Task: estimate the HSE06 result for NaLaScSbO6 in Pc.
Answer: net moment 0.00 μB/atom

Task: estimate the r²SCANh result for CaB2O4 in Pbcn.
Answer: net moment 0.00 μB/atom

Q: What does HSE06 give for zircon-type ZrSiO4?
A: The net moment is 0.00 μB/atom.

Task: estimate the r²SCAN+rVV10 result for Sr2Sc2Sn2O in #139.
Answer: net moment 0.00 μB/atom

Task: estimate the r²SCAN result for TbFeAl in #38 (remark: 4f moments left out).
Answer: net moment 0.25 μB/atom
Experiment gives TbFeAl (MgZn2 type, P63/mmc) a saturation moment per atom of 2.15 μB.

Q: What does r²SCAN give for Ti2NbSn in #131 (remark: the magnetic order is undecided)?
A: The net moment is 0.45 μB/atom.

Q: What does r²SCAN+U give for CaCu2O4 in #141?
A: The net moment is 0.00 μB/atom.

Q: What does r²SCAN+rVV10 give for CsTaS3 in #186?
A: The net moment is 0.00 μB/atom.

Task: estimate the r²SCANh result for Zn2ScSbO6 in #146.
Answer: net moment 0.00 μB/atom

Task: estimate the r²SCAN+U result for β′-MoO3 in P21/c.
Answer: net moment 0.00 μB/atom

Task: estimate the revTPSS result for Heusler Fe2TiGa.
Answer: net moment 0.22 μB/atom

Task: estimate the PBEsol result for Ba4Mg in #139.
Answer: net moment 0.00 μB/atom